Within Boltzmann equation in the hybrid HSE06, CuGeAsSe (Pmn21) (temperature: 300) is found to have an average fractional linewidth Γ/ω at T = 300 K from the HSE06 phonon BTE of 1.78 % and a coherence (tunnelling) conductivity normalised to total κL at 300 K (HSE06 + BTE) of 1.24 %. Within Boltzmann equation in the hybrid HSE06, Sn5Te6 (C2/m) (temperature: 300) is found to have an average fractional linewidth Γ/ω at T = 300 K from the HSE06 phonon BTE of 4.67 %. LiAsTeO6 (P-31c) (temperature: 300) was studied in Boltzmann equation in the hybrid HSE06, where its average fractional linewidth Γ/ω at T = 300 K from the HSE06 phonon BTE equals 15.98 %. Hf2MoO6 (P-1) (temperature: 300) was studied in Boltzmann equation in the hybrid HSE06, where its average fractional linewidth Γ/ω at T = 300 K from the HSE06 phonon BTE equals 1.34 % and its coherence (tunnelling) conductivity normalised to total κL at 300 K (HSE06 + BTE) equals 1.78 %. Cu4MnSe4 (I-42m) (temperature: 300) was studied in Boltzmann equation in the hybrid HSE06, where its average fractional linewidth Γ/ω at T = 300 K from the HSE06 phonon BTE equals 4.11 % and its coherence (tunnelling) conductivity normalised to total κL at 300 K (HSE06 + BTE) equals 4.93 %. Within Boltzmann equation in the hybrid HSE06, MgCr2S4 (magnesium thiochromite) (C2/m) (temperature: 300, grain: 50) is found to have an average fractional linewidth Γ/ω at T = 300 K from the HSE06 phonon BTE of 0.93 % and a coherence (tunnelling) conductivity normalised to total κL at 300 K (HSE06 + BTE) of 1.74 %. Within Boltzmann equation in the hybrid HSE06, SrBiFeTiO6 (R3) (temperature: 300) is found to have an average fractional linewidth Γ/ω at T = 300 K from the HSE06 phonon BTE of 4.09 % and a coherence (tunnelling) conductivity normalised to total κL at 300 K (HSE06 + BTE) of 21.23 %.